Formula; System; Functional; Remark; Thermochemical threshold at 0 K [eV]
gas-phase ion-pair formation e⁻ + 1-C4H8 → C2H5⁺ + C2H3⁻ + e⁻; parent molecule: 1-butene; ωB97M-V//ωB97X-D3(BJ); not checked against measurements; 11.54
the gas-phase ion-pair formation e⁻ + NsBu2 → CH3CH2CH(CH3)NC(CH3)CH2CH3⁺ + H⁻ + e⁻; parent molecule: di-sec-butylaminyl radical; B2GP-PLYP-D3(BJ)//ωB97X-D3(BJ); not checked against measurements; 8.60
the gas-phase dissociative electron attachment e⁻ + InCl2Br → InCl2 + Br⁻; -; r²SCAN-D4//ωB97X-D3(BJ); not checked against measurements; -0.18
gas-phase dissociative ionization e⁻ + SbHMe → SbH + CH3⁺ + 2 e⁻; -; B2GP-PLYP-D3(BJ)//ωB97X-D3(BJ); not checked against measurements; 11.92
gas-phase dissociative ionization e⁻ + CF2=CFCH=CH2 → CH2CHCCF2⁺ + F + 2 e⁻; parent molecule: 1,1,2-trifluoro-1,3-butadiene; PBE0-D3(BJ)//ωB97X-D3(BJ); -; 13.36
the gas-phase dissociative electron attachment e⁻ + WBr5 → WBr4 + Br⁻; -; PBE0-D3(BJ)//ωB97X-D3(BJ); not checked against measurements; -1.17
electron-impact ion-pair formation of Mo⁺ and F⁻ from gas-phase MoF; -; CCSD(T)//ωB97X-D3(BJ); not checked against measurements; 8.51
electron-impact dissociative attachment of CF₂Cl₂ gas forming CF₂Cl and Cl⁻; -; r²SCAN-D4//ωB97X-D3(BJ); not checked against measurements; -0.25
the gas-phase dissociative electron attachment e⁻ + As2H4 → AsH2⁻ + AsH2; parent molecule: diarsane; CCSD(T)//ωB97X-D3(BJ); not checked against measurements; 0.75
gas-phase ion-pair formation e⁻ + IrMeF2 → IrMeF⁺ (rearranged) + F⁻ + e⁻; -; CCSD(T)//ωB97X-D3(BJ); not checked against measurements; 9.58
gas-phase dissociative ionization e⁻ + SiCl2(PMe3) → SiCl2⁺ + PMe3 + 2 e⁻; -; r²SCAN-D4//ωB97X-D3(BJ); not checked against measurements; 10.55
dissociative ionization of gas-phase MoI₄ by electron impact to give MoI₃⁺ + I + 2e⁻; -; B2GP-PLYP-D3(BJ)//ωB97X-D3(BJ); "not checked against measurements; includes a large, rough spin-orbit shift"; 10.58
the gas-phase ion-pair formation e⁻ + InHEt2 → InEt2⁺ + H⁻ + e⁻; -; CCSD(T)//ωB97X-D3(BJ); not checked against measurements; 7.97
dissociative ionization of gas-phase PdOBr by electron impact to give PdBr⁺ + O + 2e⁻; -; CCSD(T)//ωB97X-D3(BJ); not checked against measurements; 11.81
the gas-phase dissociative electron attachment e⁻ + GaCl3(NMe3) → GaCl2(NMe3)⁻ + Cl; -; ωB97M-V//ωB97X-D3(BJ); not checked against measurements; 2.26
electron-impact fragmentation of CuHCl gas into the cation CuH⁺ and the atomic anion Cl⁻; -; r²SCAN-D4//ωB97X-D3(BJ); not checked against measurements; 8.56